Simulation summary

kesterite-type Cu2ZnSnS4, Te substituting for Zn (Te_Zn), sublattice concentration 1/4 by DD-r2SCANH => calculated largest spacing between adjacent energy levels near the Fermi level 1.027 eV, calculated HOMO-LUMO gap 1.027 eV
HfTiSnS6, neutral vacancy on the Ti sublattice (V_Ti) in a sheet, 36-atom simulation cell by HISS+SOC => calculated largest spacing between adjacent energy levels near the Fermi level 1.847 eV, calculated HOMO-LUMO gap 1.847 eV
AlSCl, neutral Cl-on-S antisite (Cl_S) in a sheet, 36-atom simulation cell by DFT-HSE06 => calculated largest spacing between adjacent energy levels near the Fermi level 4.038 eV, highest spin moment of any atom 0.026 μ_B
Li2MgBr4 (Cmmm), I substituting for Br (I_Br) (5-fold site), I doping level: 12.5% by DFT-HSE06 => calculated largest spacing between adjacent energy levels near the Fermi level 5.204 eV, calculated HOMO-LUMO gap 5.204 eV